r²SCAN predicts that a Pd5AlGe(100) slab (space group P4/mmm, No. 123) (Pd3Ge-terminated, with Pd2Al beneath) has a work function Φ of 4.83 eV.

r2SCAN+rVV10 predicts that an ordered La3IrTe1.5Se0.5(20-1) slab (space group C2/m, No. 12) (terminated by a half-occupied layer of Te, with Te and 3 La beneath) has a work function Φ of 4.53 eV.

r²SCAN predicts that the (100) surface of Ta4NiP (space group P4/mcc) (ending in P over Ta) has a work function Φ of 4.39 eV.

r²SCAN predicts that a NdMn2Si2(101) slab (space group I4/mmm, No. 139) (Nd-terminated, with Mn beneath) has a work function Φ of 2.72 eV.

r²SCAN gives a CrMnAl(101) slab (space group I4mm, No. 107) (Al-terminated, with Cr beneath) a work function Φ of 4.28 eV.

r²SCAN predicts that a Ta2CoAl3(01-12) slab (space group R-3m, No. 166) (terminated by a half-occupied layer of Al, with Ta beneath) has a work function Φ of 4.27 eV.

r²SCAN gives an ErCuSn(21-30) slab (space group P63/mmc, No. 194) (terminated by Cu (out of CuSn), with Sn (out of CuSn) and 2 Er beneath) a work function Φ of 4.10 eV.

r²SCAN gives a β-molybdenum disilicide(10-11) slab (Si-terminated, with MoSi beneath) a work function Φ of 4.72 eV. Experimentally, MoSi2 (I4/mmm) has a work function of 4.73 eV.

r²SCAN predicts that a TiMnSi2(100) slab (space group Pbam, No. 55) (Ti3Si2-terminated, with 2 Si beneath) has a work function Φ of 3.97 eV.

r2SCAN+rVV10 gives the (100) surface of Y6RhTe2 (space group Pnma) (ending in YTe over Y) a work function Φ of 3.30 eV.

r²SCAN gives a NiPt5(131) slab (space group Cmmm, No. 65) (NiPt5-terminated, with NiPt5 beneath) a work function Φ of 5.43 eV.

r²SCAN gives a Ba2MgIn6(0001) slab (space group P-3m1, No. 164) (Ba-terminated, with 3 In beneath) a work function Φ of 2.28 eV.

r²SCAN gives a MgInCr4Se8(111) slab (space group F-43m, No. 216) (Cr-terminated, with Mg beneath) a work function Φ of 3.69 eV.

r²SCAN predicts that the (011) surface of YSc5In6 (space group Immm) (ending in half a plane of Y over In) has a work function Φ of 3.35 eV.

r²SCAN gives a FeB-type hafnium monosilicide(001) slab (HfSi-terminated, with HfSi beneath) a work function Φ of 3.74 eV.

r²SCAN gives a Ti4VRh3(101) slab (space group I4/mmm, No. 139) (terminated by a half-occupied layer of Rh, with Ti, Rh, Ti and Rh beneath) a work function Φ of 4.12 eV.

r²SCAN predicts that a Ca2CoRhSn4(100) slab (space group Amm2, No. 38) (Sn-terminated, with CaCo beneath) has a work function Φ of 4.22 eV.

r²SCAN predicts that a Ca6Ag16N(100) slab (space group Im-3m, No. 229) (terminated by 4 Ag, with Ca2Ag4 beneath) has a work function Φ of 3.59 eV.

r²SCAN predicts that a Sc2Rh5AlB2(210) slab (space group P4/mbm, No. 127) (Sc-terminated, with Sc and Rh3Al beneath) has a work function Φ of 4.03 eV.

r²SCAN predicts that the (001) surface of NiCu3 (space group Cmmm) (ending in 2 Cu over NiCu) has a work function Φ of 4.65 eV.

r²SCAN gives an YZn12(110) slab (space group I4/mmm, No. 139) (terminated by a half-occupied layer of Zn, with YZn2 beneath) a work function Φ of 4.10 eV.

r²SCAN predicts that a CeAu4Si2(110) slab (space group Cmmm, No. 65) (terminated by a half-occupied layer of Ce, with Au beneath) has a work function Φ of 3.33 eV.

r2SCAN+rVV10 predicts that a Ba7TeSe5(010) slab (space group Cmcm, No. 63) (terminated by a half-occupied layer of Ba, with 2 Ba and 2 Se beneath) has a work function Φ of 3.04 eV.

r²SCAN predicts that a Ca3ScAl8(01-12) slab (space group R3m, No. 160) (terminated by 6 Al, with CaSc beneath) has a work function Φ of 4.35 eV.